Relaxed structures from a DFT study of a neutral Sn atom on Al's site in clean AlN(10-10)

They can include metastable forms and reference structures, such as a clean host or a free molecule. Learned potentials proposed many of the starting structures, and made any amorphous part.

A slab (Al79H16N80Sn, net moment 1 μB), relaxed in r2SCAN+rVV10 with the first 48 atoms held:
176
Lattice="12.4152 0 0 0 9.9456 0 0 0 25" pbc="T T F"
H 0 4.48 6
H 3.104 4.48 6
H 6.208 4.48 6
H 9.311 4.48 6
H 0 9.453 6
H 3.104 9.453 6
H 6.208 9.453 6
H 9.311 9.453 6
H 0 2.213 6.542
H 3.104 2.213 6.542
H 6.208 2.213 6.542
H 9.311 2.213 6.542
H 0 7.186 6.542
H 3.104 7.186 6.542
H 6.208 7.186 6.542
H 9.311 7.186 6.542
Al 0 0 7.501
Al 3.104 0 7.501
Al 6.208 0 7.501
Al 9.311 0 7.501
N 0 1.898 7.501
N 3.104 1.898 7.501
N 6.208 1.898 7.501
N 9.311 1.898 7.501
Al 0 4.973 7.501
Al 3.104 4.973 7.501
Al 6.208 4.973 7.501
Al 9.311 4.973 7.501
N 0 6.871 7.501
N 3.104 6.871 7.501
N 6.208 6.871 7.501
N 9.311 6.871 7.501
Al 1.552 2.486 8.397
Al 4.656 2.486 8.397
Al 7.76 2.486 8.397
Al 10.863 2.486 8.397
N 1.552 4.385 8.397
N 4.656 4.385 8.397
N 7.76 4.385 8.397
N 10.863 4.385 8.397
Al 1.552 7.459 8.397
Al 4.656 7.459 8.397
Al 7.76 7.459 8.397
Al 10.863 7.459 8.397
N 1.552 9.357 8.397
N 4.656 9.357 8.397
N 7.76 9.357 8.397
N 10.863 9.357 8.397
N 1.552 1.88 10.176
N 4.656 1.88 10.176
N 7.759 1.88 10.176
N 10.863 1.88 10.176
Al 1.552 4.949 10.184
Al 4.656 4.949 10.184
Al 7.759 4.949 10.184
Al 10.863 4.949 10.184
N 1.552 6.852 10.175
N 4.656 6.853 10.175
N 7.759 6.852 10.175
N 10.863 6.852 10.175
Al 1.552 9.922 10.183
Al 4.656 9.922 10.184
Al 7.759 9.922 10.183
Al 10.863 9.922 10.183
Al 0.001 2.47 11.081
Al 3.104 2.47 11.082
Al 6.207 2.47 11.082
Al 9.31 2.47 11.081
N 0 4.366 11.088
N 3.104 4.366 11.089
N 6.207 4.366 11.089
N 9.311 4.366 11.088
Al 0 7.443 11.079
Al 3.104 7.444 11.08
Al 6.208 7.444 11.079
Al 9.311 7.443 11.079
N 0 9.339 11.088
N 3.104 9.339 11.088
N 6.208 9.339 11.088
N 9.311 9.339 11.088
N 0.003 1.879 12.873
N 3.105 1.879 12.873
N 6.206 1.879 12.873
N 9.309 1.879 12.873
Al 0.001 4.951 12.879
Al 3.105 4.952 12.88
Al 6.207 4.952 12.88
Al 9.311 4.951 12.879
N 0 6.851 12.87
N 3.104 6.852 12.871
N 6.208 6.852 12.871
N 9.311 6.851 12.87
Al 0 9.925 12.879
Al 3.104 9.926 12.879
Al 6.207 9.926 12.879
Al 9.311 9.925 12.879
Al 1.556 2.47 13.769
Al 4.656 2.47 13.77
Al 7.755 2.47 13.769
Al 10.863 2.47 13.76
N 1.553 4.365 13.774
N 4.656 4.366 13.776
N 7.758 4.365 13.774
N 10.863 4.366 13.773
Al 1.551 7.444 13.761
Al 4.656 7.445 13.761
Al 7.76 7.444 13.761
Al 10.863 7.443 13.761
N 1.552 9.34 13.773
N 4.656 9.34 13.773
N 7.76 9.34 13.773
N 10.863 9.338 13.771
N 1.562 1.882 15.569
N 4.656 1.877 15.566
N 7.75 1.882 15.569
N 10.863 1.874 15.556
Al 1.552 4.941 15.576
Al 4.656 4.947 15.579
Al 7.76 4.941 15.576
Al 10.863 4.943 15.577
N 1.55 6.845 15.557
N 4.656 6.85 15.558
N 7.761 6.845 15.557
N 10.863 6.847 15.558
Al 1.553 9.923 15.576
Al 4.656 9.921 15.578
Al 7.759 9.923 15.576
Al 10.863 9.916 15.575
Al 0 2.477 16.415
Al 9.311 2.477 16.415
Al 0 7.452 16.416
Al 3.101 7.456 16.412
Al 6.21 7.456 16.412
Al 9.311 7.452 16.416
Al 3.123 2.482 16.451
Al 6.188 2.482 16.451
N 0 4.363 16.458
N 3.106 4.369 16.463
N 6.205 4.369 16.463
N 9.312 4.363 16.458
N 0.001 9.338 16.455
N 3.102 9.338 16.451
N 6.209 9.338 16.451
N 9.311 9.338 16.455
N 3.094 6.832 18.244
N 6.218 6.832 18.244
N 3.057 1.835 18.255
N 6.254 1.835 18.255
N 9.328 1.845 18.251
N 12.399 1.845 18.251
Al 3.078 4.937 18.313
Al 6.234 4.937 18.313
Al 9.315 4.924 18.331
Al 12.412 4.924 18.331
N 9.314 6.819 18.252
N 12.413 6.819 18.252
Al 3.089 9.887 18.322
Al 6.222 9.887 18.322
Al 9.315 9.892 18.331
Al 12.411 9.892 18.331
Al 1.522 2.585 18.893
Al 7.789 2.585 18.893
Al 10.863 2.593 18.898
Al 4.656 7.546 18.897
Al 1.545 7.56 18.897
Al 7.767 7.561 18.897
Al 10.863 7.557 18.897
N 1.548 4.335 19.102
N 7.763 4.335 19.102
N 10.863 4.341 19.103
N 4.656 4.47 19.104
N 1.544 9.305 19.102
N 4.656 9.307 19.077
N 7.767 9.306 19.102
N 10.863 9.305 19.099
Sn 4.656 2.484 19.509

A slab (Al79H16N80Sn, net moment 1 μB), relaxed in r2SCAN+rVV10 with the first 48 atoms held:
176
Lattice="12.4152 0 0 0 9.9456 0 0 0 25" pbc="T T F"
H 0 4.48 6
H 3.104 4.48 6
H 6.208 4.48 6
H 9.311 4.48 6
H 0 9.453 6
H 3.104 9.453 6
H 6.208 9.453 6
H 9.311 9.453 6
H 0 2.213 6.542
H 3.104 2.213 6.542
H 6.208 2.213 6.542
H 9.311 2.213 6.542
H 0 7.186 6.542
H 3.104 7.186 6.542
H 6.208 7.186 6.542
H 9.311 7.186 6.542
Al 0 0 7.501
Al 3.104 0 7.501
Al 6.208 0 7.501
Al 9.311 0 7.501
N 0 1.898 7.501
N 3.104 1.898 7.501
N 6.208 1.898 7.501
N 9.311 1.898 7.501
Al 0 4.973 7.501
Al 3.104 4.973 7.501
Al 6.208 4.973 7.501
Al 9.311 4.973 7.501
N 0 6.871 7.501
N 3.104 6.871 7.501
N 6.208 6.871 7.501
N 9.311 6.871 7.501
Al 1.552 2.486 8.397
Al 4.656 2.486 8.397
Al 7.76 2.486 8.397
Al 10.863 2.486 8.397
N 1.552 4.385 8.397
N 4.656 4.385 8.397
N 7.76 4.385 8.397
N 10.863 4.385 8.397
Al 1.552 7.459 8.397
Al 4.656 7.459 8.397
Al 7.76 7.459 8.397
Al 10.863 7.459 8.397
N 1.552 9.357 8.397
N 4.656 9.357 8.397
N 7.76 9.357 8.397
N 10.863 9.357 8.397
N 1.551 1.88 10.176
N 4.657 1.88 10.176
N 7.761 1.88 10.178
N 10.862 1.88 10.178
Al 1.551 4.949 10.183
Al 4.656 4.949 10.183
Al 7.761 4.948 10.183
Al 10.862 4.948 10.183
N 1.552 6.853 10.175
N 4.656 6.853 10.175
N 7.761 6.853 10.174
N 10.862 6.853 10.174
Al 1.551 9.923 10.184
Al 4.656 9.923 10.184
Al 7.761 9.923 10.185
Al 10.862 9.923 10.185
Al 3.104 2.471 11.081
Al 6.209 2.47 11.083
Al 9.311 2.469 11.089
Al 12.413 2.47 11.083
N -0.001 4.366 11.085
N 3.104 4.367 11.085
N 6.209 4.366 11.085
N 9.311 4.365 11.088
Al 3.104 7.444 11.078
Al 6.209 7.444 11.077
Al 9.311 7.444 11.079
Al 12.414 7.444 11.077
N -0.001 9.339 11.089
N 3.104 9.34 11.088
N 6.209 9.339 11.089
N 9.311 9.341 11.095
N 3.104 1.88 12.873
N 6.21 1.879 12.875
N 9.311 1.879 12.887
N 12.413 1.879 12.875
Al 9.311 4.95 12.879
Al 3.104 4.952 12.875
Al 6.211 4.951 12.874
Al 12.412 4.951 12.874
N 3.104 6.853 12.869
N 6.21 6.852 12.866
N 9.311 6.852 12.868
N 12.412 6.852 12.866
Al 3.104 9.928 12.877
Al 6.211 9.927 12.878
Al 9.311 9.926 12.889
Al 12.412 9.927 12.878
Al 1.55 2.472 13.766
Al 4.657 2.472 13.765
Al 7.756 2.468 13.782
Al 10.867 2.468 13.782
N 1.55 4.367 13.763
N 4.658 4.367 13.763
N 7.76 4.363 13.77
N 10.863 4.363 13.77
Al 1.548 7.443 13.755
Al 4.66 7.443 13.755
Al 7.761 7.444 13.76
Al 10.862 7.444 13.76
N 1.55 9.339 13.771
N 4.658 9.339 13.771
N 7.756 9.34 13.784
N 10.866 9.34 13.784
N 1.541 6.851 15.549
N 4.666 6.851 15.549
N 1.558 1.878 15.563
N 4.649 1.878 15.563
N 7.748 1.875 15.589
N 10.875 1.875 15.589
Al 1.54 4.946 15.563
Al 4.667 4.946 15.563
Al 7.76 4.938 15.573
Al 10.863 4.938 15.573
N 7.76 6.847 15.551
N 10.862 6.847 15.551
Al 1.539 9.929 15.565
Al 4.668 9.929 15.565
Al 7.757 9.92 15.593
Al 10.866 9.92 15.593
Al 3.103 2.515 16.419
Al 9.312 2.478 16.44
N 3.104 4.391 16.425
N 6.209 4.354 16.444
N 12.414 4.353 16.444
Al 3.104 7.429 16.395
Al 9.311 7.444 16.416
Al 6.215 7.459 16.414
Al 12.407 7.459 16.414
N 3.104 9.319 16.418
Al 0.025 2.469 16.469
Al 6.183 2.47 16.467
N 9.311 4.364 16.452
N 0.011 9.349 16.486
N 6.197 9.349 16.486
N 9.311 9.332 16.463
N 3.104 6.843 18.217
N 6.259 6.802 18.218
N 9.311 6.806 18.249
N 12.363 6.801 18.217
N 9.312 1.843 18.276
N 0.056 1.856 18.327
N 6.152 1.856 18.327
N 3.103 1.998 18.255
Al 3.104 4.937 18.279
Al 6.236 4.913 18.299
Al 9.312 4.905 18.33
Al 12.387 4.912 18.298
Al 9.311 9.895 18.337
Al 6.235 9.895 18.377
Al 12.388 9.895 18.377
Sn 3.102 9.899 18.482
Al 7.747 2.567 18.928
Al 10.877 2.566 18.929
Al 1.51 7.39 18.929
Al 4.697 7.393 18.929
Al 7.777 7.555 18.897
Al 10.846 7.554 18.897
Al 4.634 2.668 19.141
N 7.763 4.319 19.092
N 10.86 4.319 19.092
N 1.545 4.456 19.079
N 4.662 4.455 19.079
N 7.779 9.3 19.114
N 10.843 9.3 19.115
Al 1.573 2.668 19.153
N 1.421 9.146 19.242
N 4.785 9.149 19.242

A slab (Al79H16N80Sn, net moment 1 μB), relaxed in r2SCAN+rVV10 with the first 48 atoms held:
176
Lattice="12.4152 0 0 0 9.9456 0 0 0 25" pbc="T T F"
H 0 4.48 6
H 3.104 4.48 6
H 6.208 4.48 6
H 9.311 4.48 6
H 0 9.453 6
H 3.104 9.453 6
H 6.208 9.453 6
H 9.311 9.453 6
H 0 2.213 6.542
H 3.104 2.213 6.542
H 6.208 2.213 6.542
H 9.311 2.213 6.542
H 0 7.186 6.542
H 3.104 7.186 6.542
H 6.208 7.186 6.542
H 9.311 7.186 6.542
Al 0 0 7.501
Al 3.104 0 7.501
Al 6.208 0 7.501
Al 9.311 0 7.501
N 0 1.898 7.501
N 3.104 1.898 7.501
N 6.208 1.898 7.501
N 9.311 1.898 7.501
Al 0 4.973 7.501
Al 3.104 4.973 7.501
Al 6.208 4.973 7.501
Al 9.311 4.973 7.501
N 0 6.871 7.501
N 3.104 6.871 7.501
N 6.208 6.871 7.501
N 9.311 6.871 7.501
Al 1.552 2.486 8.397
Al 4.656 2.486 8.397
Al 7.76 2.486 8.397
Al 10.863 2.486 8.397
N 1.552 4.385 8.397
N 4.656 4.385 8.397
N 7.76 4.385 8.397
N 10.863 4.385 8.397
Al 1.552 7.459 8.397
Al 4.656 7.459 8.397
Al 7.76 7.459 8.397
Al 10.863 7.459 8.397
N 1.552 9.357 8.397
N 4.656 9.357 8.397
N 7.76 9.357 8.397
N 10.863 9.357 8.397
N 1.551 1.88 10.177
N 4.656 1.88 10.176
N 7.76 1.88 10.177
N 10.862 1.88 10.178
Al 1.552 4.949 10.183
Al 4.656 4.949 10.183
Al 7.76 4.948 10.183
Al 10.862 4.948 10.183
N 1.552 6.853 10.175
N 4.656 6.853 10.175
N 7.76 6.852 10.174
N 10.863 6.853 10.174
Al 1.552 9.923 10.184
Al 4.656 9.923 10.184
Al 7.761 9.923 10.184
Al 10.862 9.923 10.184
Al -0.001 2.471 11.083
Al 3.104 2.471 11.081
Al 6.208 2.47 11.083
Al 9.311 2.469 11.087
N -0.001 4.366 11.086
N 3.103 4.367 11.086
N 6.208 4.366 11.085
N 9.312 4.365 11.087
Al -0.001 7.444 11.077
Al 3.104 7.444 11.078
Al 6.209 7.443 11.077
Al 9.312 7.444 11.078
N 0 9.34 11.089
N 3.104 9.34 11.089
N 6.208 9.339 11.088
N 9.312 9.341 11.093
N 0 1.88 12.878
N 3.104 1.88 12.874
N 6.207 1.878 12.875
N 9.31 1.879 12.883
Al 3.104 4.952 12.876
Al 6.21 4.95 12.875
Al 9.311 4.95 12.877
Al 12.413 4.952 12.875
N 3.103 6.853 12.87
N 6.209 6.851 12.866
N 9.312 6.852 12.867
N 12.413 6.852 12.867
Al 3.105 9.928 12.878
Al 6.211 9.926 12.878
Al 9.311 9.926 12.887
Al 12.413 9.927 12.879
Al 1.553 2.473 13.769
Al 4.657 2.472 13.769
Al 7.754 2.468 13.78
Al 10.864 2.469 13.776
N 1.549 4.367 13.766
N 4.656 4.367 13.766
N 7.76 4.363 13.768
N 10.863 4.364 13.77
Al 1.549 7.445 13.755
Al 4.659 7.442 13.757
Al 7.761 7.444 13.759
Al 10.862 7.444 13.759
N 1.551 9.341 13.774
N 4.658 9.339 13.772
N 7.757 9.34 13.782
N 10.867 9.341 13.782
N 7.762 6.847 15.548
N 1.562 1.882 15.573
N 4.648 1.876 15.565
N 7.746 1.875 15.581
N 10.867 1.875 15.582
Al 1.543 4.947 15.564
Al 4.667 4.945 15.568
Al 7.758 4.938 15.571
Al 10.86 4.941 15.572
N 10.864 6.849 15.552
N 1.542 6.852 15.55
N 4.664 6.85 15.552
Al 1.544 9.931 15.568
Al 4.673 9.928 15.567
Al 7.756 9.921 15.591
Al 10.863 9.919 15.589
Al 0.012 2.474 16.444
Al 3.118 2.513 16.435
Al 9.302 2.479 16.436
N 3.101 4.388 16.433
N 6.21 4.351 16.438
N 12.413 4.359 16.448
Al 3.105 7.432 16.399
Al 9.31 7.445 16.414
Al 6.217 7.459 16.414
Al 12.409 7.46 16.412
N 3.106 9.323 16.423
Al 6.181 2.466 16.477
N 9.312 4.364 16.45
N 6.2 9.347 16.484
N 9.312 9.332 16.461
N 0.011 9.35 16.483
N 3.088 6.845 18.221
N 6.27 6.795 18.206
N 9.315 6.808 18.247
N 12.371 6.815 18.226
N 9.305 1.844 18.272
N 0.034 1.854 18.311
N 6.151 1.857 18.309
N 3.113 2.003 18.292
Al 3.108 4.938 18.287
Al 6.236 4.906 18.292
Al 9.306 4.907 18.328
Al 12.382 4.929 18.303
Al 9.31 9.897 18.335
Al 6.238 9.898 18.383
Al 12.387 9.893 18.365
Sn 3.137 9.9 18.49
Al 7.732 2.56 18.934
Al 10.858 2.576 18.919
Al 4.702 7.349 18.934
Al 1.512 7.432 18.927
Al 7.776 7.554 18.895
Al 10.844 7.561 18.898
Al 1.548 2.685 18.99
N 7.764 4.314 19.088
N 10.859 4.326 19.094
N 1.539 4.445 19.089
N 4.664 4.481 19.08
N 7.785 9.298 19.115
N 10.847 9.306 19.112
N 4.8 9.11 19.235
N 1.431 9.186 19.248
Al 4.669 2.671 19.285

A slab (Al79H16N80Sn, net moment 1 μB), relaxed in r2SCAN+rVV10 with the first 48 atoms held:
176
Lattice="12.4152 0 0 0 9.9456 0 0 0 25" pbc="T T F"
H 0 4.48 6
H 3.104 4.48 6
H 6.208 4.48 6
H 9.311 4.48 6
H 0 9.453 6
H 3.104 9.453 6
H 6.208 9.453 6
H 9.311 9.453 6
H 0 2.213 6.542
H 3.104 2.213 6.542
H 6.208 2.213 6.542
H 9.311 2.213 6.542
H 0 7.186 6.542
H 3.104 7.186 6.542
H 6.208 7.186 6.542
H 9.311 7.186 6.542
Al 0 0 7.501
Al 3.104 0 7.501
Al 6.208 0 7.501
Al 9.311 0 7.501
N 0 1.898 7.501
N 3.104 1.898 7.501
N 6.208 1.898 7.501
N 9.311 1.898 7.501
Al 0 4.973 7.501
Al 3.104 4.973 7.501
Al 6.208 4.973 7.501
Al 9.311 4.973 7.501
N 0 6.871 7.501
N 3.104 6.871 7.501
N 6.208 6.871 7.501
N 9.311 6.871 7.501
Al 1.552 2.486 8.397
Al 4.656 2.486 8.397
Al 7.76 2.486 8.397
Al 10.863 2.486 8.397
N 1.552 4.385 8.397
N 4.656 4.385 8.397
N 7.76 4.385 8.397
N 10.863 4.385 8.397
Al 1.552 7.459 8.397
Al 4.656 7.459 8.397
Al 7.76 7.459 8.397
Al 10.863 7.459 8.397
N 1.552 9.357 8.397
N 4.656 9.357 8.397
N 7.76 9.357 8.397
N 10.863 9.357 8.397
N 1.551 1.88 10.177
N 4.657 1.88 10.177
N 7.763 1.879 10.173
N 10.86 1.879 10.173
Al 1.551 4.95 10.184
Al 4.656 4.95 10.184
Al 7.761 4.949 10.183
Al 10.862 4.949 10.183
N 1.552 6.853 10.176
N 4.656 6.853 10.176
N 7.76 6.853 10.175
N 10.862 6.853 10.175
Al 1.551 9.921 10.184
Al 4.657 9.922 10.184
Al 7.761 9.921 10.184
Al 10.861 9.921 10.184
Al 3.104 2.471 11.079
Al 6.214 2.471 11.075
Al 9.311 2.469 11.086
Al 12.409 2.471 11.074
N -0.001 4.366 11.087
N 3.104 4.366 11.09
N 6.208 4.366 11.087
N 9.311 4.366 11.089
Al 3.104 7.445 11.08
Al 6.21 7.443 11.08
Al 9.311 7.443 11.083
Al 12.413 7.443 11.08
N 3.104 9.342 11.09
N 6.209 9.339 11.088
N 9.311 9.339 11.092
N 12.414 9.338 11.088
N 3.104 1.885 12.88
N 6.22 1.878 12.862
N 9.311 1.877 12.878
N 12.403 1.878 12.862
Al 3.104 4.955 12.879
Al 6.215 4.953 12.877
Al 9.311 4.951 12.881
Al 12.407 4.953 12.877
N 3.104 6.852 12.872
N 6.21 6.851 12.871
N 9.311 6.851 12.873
N 12.413 6.851 12.871
Al 3.104 9.927 12.882
Al 6.214 9.924 12.879
Al 9.311 9.924 12.887
Al 12.409 9.924 12.879
Al 1.53 2.478 13.736
Al 4.677 2.478 13.736
Al 7.764 2.468 13.779
Al 10.859 2.468 13.779
N 1.55 4.371 13.775
N 4.658 4.371 13.775
N 7.761 4.363 13.774
N 10.862 4.363 13.774
Al 1.549 7.448 13.757
Al 4.658 7.448 13.757
Al 7.762 7.443 13.77
Al 10.861 7.443 13.77
N 1.55 9.337 13.767
N 4.657 9.337 13.767
N 7.759 9.339 13.782
N 10.864 9.339 13.781
N 1.45 1.832 15.512
N 4.757 1.832 15.512
N 7.768 1.874 15.579
N 10.855 1.874 15.578
Al 7.765 4.939 15.582
Al 10.858 4.939 15.582
Al 1.519 4.993 15.565
Al 4.688 4.993 15.565
N 7.762 6.843 15.562
N 10.861 6.843 15.562
N 1.546 6.884 15.562
N 4.661 6.884 15.562
Al 1.527 9.871 15.581
Al 4.681 9.871 15.581
Al 7.765 9.915 15.594
Al 10.858 9.915 15.594
N 0.002 4.361 16.448
N 6.206 4.362 16.449
N 3.104 4.504 16.446
Al 9.312 7.444 16.433
Al 3.104 7.473 16.442
Al 6.223 7.454 16.439
Al 12.4 7.454 16.439
Sn 3.103 2.459 16.536
Al 6.239 2.478 16.478
Al 9.312 2.475 16.451
Al 12.384 2.478 16.479
N 9.311 4.36 16.462
N 6.22 9.333 16.477
N 9.311 9.329 16.468
N 12.403 9.333 16.477
N 3.104 9.379 16.481
N 9.312 1.839 18.284
N 0.029 1.852 18.304
N 6.179 1.852 18.305
Al 6.209 4.902 18.33
Al 9.312 4.908 18.343
Al 12.414 4.901 18.329
N 3.104 6.832 18.261
N 6.223 6.801 18.254
N 9.311 6.809 18.265
N 12.4 6.8 18.254
Al 3.104 4.95 18.373
Al 0.005 9.895 18.37
Al 3.103 9.852 18.437
Al 6.203 9.895 18.37
Al 9.312 9.886 18.351
N 3.103 1.803 18.485
Al 7.752 2.565 18.944
Al 10.873 2.564 18.945
Al 1.535 7.513 18.922
Al 4.673 7.515 18.922
Al 7.763 7.549 18.914
Al 10.861 7.549 18.914
N 1.554 4.34 19.069
N 4.654 4.34 19.071
N 7.759 4.32 19.096
N 10.864 4.32 19.096
N 1.534 9.254 19.125
N 4.673 9.256 19.126
N 7.762 9.298 19.11
N 10.861 9.297 19.11
Al 1.542 2.56 19.222
Al 4.664 2.56 19.211

A slab (Al79H16N80Sn, net moment 1 μB), relaxed in r2SCAN+rVV10 with the first 48 atoms held:
176
Lattice="12.4152 0 0 0 9.9456 0 0 0 25" pbc="T T F"
H 0 4.48 6
H 3.104 4.48 6
H 6.208 4.48 6
H 9.311 4.48 6
H 0 9.453 6
H 3.104 9.453 6
H 6.208 9.453 6
H 9.311 9.453 6
H 0 2.213 6.542
H 3.104 2.213 6.542
H 6.208 2.213 6.542
H 9.311 2.213 6.542
H 0 7.186 6.542
H 3.104 7.186 6.542
H 6.208 7.186 6.542
H 9.311 7.186 6.542
Al 0 0 7.501
Al 3.104 0 7.501
Al 6.208 0 7.501
Al 9.311 0 7.501
N 0 1.898 7.501
N 3.104 1.898 7.501
N 6.208 1.898 7.501
N 9.311 1.898 7.501
Al 0 4.973 7.501
Al 3.104 4.973 7.501
Al 6.208 4.973 7.501
Al 9.311 4.973 7.501
N 0 6.871 7.501
N 3.104 6.871 7.501
N 6.208 6.871 7.501
N 9.311 6.871 7.501
Al 1.552 2.486 8.397
Al 4.656 2.486 8.397
Al 7.76 2.486 8.397
Al 10.863 2.486 8.397
N 1.552 4.385 8.397
N 4.656 4.385 8.397
N 7.76 4.385 8.397
N 10.863 4.385 8.397
Al 1.552 7.459 8.397
Al 4.656 7.459 8.397
Al 7.76 7.459 8.397
Al 10.863 7.459 8.397
N 1.552 9.357 8.397
N 4.656 9.357 8.397
N 7.76 9.357 8.397
N 10.863 9.357 8.397
N 1.551 1.88 10.176
N 4.656 1.88 10.176
N 7.763 1.879 10.172
N 10.86 1.879 10.172
Al 1.551 4.95 10.184
Al 4.656 4.95 10.184
Al 7.761 4.95 10.184
Al 10.861 4.95 10.184
N 1.552 6.853 10.176
N 4.656 6.853 10.176
N 7.761 6.853 10.177
N 10.861 6.853 10.176
Al 1.55 9.921 10.183
Al 4.657 9.921 10.183
Al 7.762 9.92 10.183
Al 10.861 9.92 10.183
Al 3.104 2.471 11.077
Al 6.215 2.472 11.072
Al 9.311 2.47 11.082
Al 12.408 2.472 11.072
N 0 4.367 11.089
N 3.104 4.366 11.092
N 6.208 4.367 11.089
N 9.311 4.367 11.092
Al 3.104 7.445 11.081
Al 6.21 7.442 11.082
Al 9.311 7.442 11.089
Al 12.412 7.442 11.082
N 3.104 9.342 11.088
N 6.21 9.338 11.085
N 9.311 9.338 11.09
N 12.413 9.338 11.085
N 3.104 1.885 12.88
N 6.221 1.878 12.858
N 9.311 1.877 12.871
N 12.401 1.878 12.858
Al 3.104 4.957 12.883
Al 6.215 4.955 12.881
Al 9.312 4.954 12.886
Al 12.408 4.955 12.881
N 3.104 6.852 12.872
N 6.211 6.851 12.874
N 9.311 6.852 12.883
N 12.412 6.851 12.873
Al 3.104 9.925 12.879
Al 6.216 9.922 12.875
Al 9.311 9.921 12.884
Al 12.407 9.921 12.875
Al 1.527 2.479 13.726
Al 4.68 2.479 13.726
Al 7.767 2.47 13.769
Al 10.856 2.47 13.769
N 1.55 4.37 13.782
N 4.657 4.37 13.782
N 7.76 4.365 13.781
N 10.863 4.365 13.78
Al 1.549 7.447 13.762
Al 4.658 7.448 13.762
Al 7.759 7.441 13.785
Al 10.865 7.441 13.785
N 1.549 9.338 13.759
N 4.659 9.338 13.759
N 7.76 9.338 13.777
N 10.863 9.338 13.777
N 1.444 1.827 15.507
N 4.764 1.828 15.508
N 7.773 1.87 15.563
N 10.849 1.87 15.562
Al 7.764 4.948 15.591
Al 10.86 4.948 15.591
Al 1.519 5.006 15.572
Al 4.688 5.007 15.572
N 7.755 6.847 15.583
N 10.869 6.847 15.582
N 1.548 6.888 15.56
N 4.659 6.889 15.562
Al 1.523 9.857 15.572
Al 4.684 9.858 15.572
Al 7.767 9.907 15.588
Al 10.857 9.906 15.588
Al 6.256 2.486 16.449
Al 9.312 2.476 16.435
Al 12.366 2.486 16.449
Sn 3.103 2.47 16.482
N 0.005 4.367 16.461
N 6.203 4.367 16.462
N 9.311 4.361 16.468
N 3.104 4.507 16.462
Al 0.007 7.447 16.483
Al 6.203 7.448 16.478
Al 9.313 7.442 16.453
Al 3.1 7.47 16.471
N 6.222 9.329 16.467
N 9.311 9.328 16.463
N 12.4 9.327 16.464
N 3.104 9.384 16.457
N 3.1 6.849 18.249
N 6.21 1.834 18.268
N 9.311 1.833 18.261
N 12.41 1.831 18.264
N 0.021 6.819 18.3
N 6.19 6.818 18.301
N 9.313 6.813 18.29
Al 0.003 9.864 18.344
Al 6.206 9.868 18.346
Al 9.312 9.877 18.343
N 3.107 1.786 18.45
Al 0.004 4.929 18.359
Al 6.206 4.927 18.356
Al 9.313 4.915 18.354
Al 3.101 4.982 18.41
Al 3.102 9.821 18.389
Al 7.767 2.565 18.921
Al 10.857 2.564 18.92
Al 7.75 7.547 18.941
Al 10.879 7.544 18.944
Al 1.514 2.54 19.013
Al 4.693 2.551 19.014
N 1.556 4.291 19.081
N 4.651 4.304 19.087
N 7.757 4.314 19.103
N 10.866 4.313 19.102
Al 4.622 7.513 19.106
N 1.537 9.302 19.105
N 4.671 9.297 19.109
N 7.763 9.302 19.106
N 10.859 9.3 19.105
Al 1.583 7.509 19.161
